formula, symmetry, functional, mean interatomic distance between nickel and its 12 nearest neighbouring atoms [Å]
Ti2Cu12AlNi, Fmm2, r2SCAN, 2.553